Q: What does LAK ΔSCF on r2SCAN geometries give for an In atom (with a share of the trapped electrons; neighbours O at 2.08, 2.12 and 2.17 Å; nearest metal Ga at 2.51 Å; 5.37 Å from the defect) at an O vacancy holding one H (charge -1; as H on metal; the missing O was bonded to 3 Ga; nearest metals Ga at 1.6 Å, Ga at 2.1 Å, Ga at 2.9 Å, In at 3.1 Å and In at 3.4 Å) in In-Ga-O in the amorphous phase (In:Ga at. ratio 1:2) (remark: not checked against measurements; a learned potential made the glass; metals trap two of the electrons, and in HSE06 such forms are almost never as stable as charge +1; includes a lasting rearrangement of the glass; without the cell's charged background, about 0.2 eV higher per unit of positive charge)?
A: The In 3d BE shift vs. mean In BE of the defect-free film is -0.10 eV.

Task: estimate the r2SCAN ΔSCF result for an In atom (neighbours O at 2.07, 2.14, 2.19, 2.25, 2.29, 2.37 and 2.55 Å; nearest metal In at 3.02 Å) in a-In–Ga–Zn–O with cation ratio In:Ga:Zn = 4:1:1 (non-defective cell, melt-quench realization 7) (remark: not checked against measurements; a learned potential made the glass).
Answer: In 3d BE shift vs. mean In BE of the defect-free film -0.07 eV

Task: estimate the LAK ΔSCF on r2SCAN geometries result for an In atom (neighbours O at 2.09, 2.10, 2.28 and 2.29 Å; H at 1.91 Å; nearest metal Ga at 3.19 Å; 1.91 Å from the defect) at an O vacancy holding one H (charge +1; as H on metal; the missing O was bonded to 4 In; nearest metals In at 2.1 Å, In at 2.2 Å, In at 2.6 Å, In at 2.6 Å and In at 3.7 Å) in a-In–Ga–Zn–O with cation ratio In:Ga:Zn = 3:1:1 (remark: not checked against measurements; a learned potential made the glass; without the cell's charged background, about 0.2 eV higher per unit of positive charge).
Answer: In 3d BE shift vs. mean In BE of the defect-free film 0.54 eV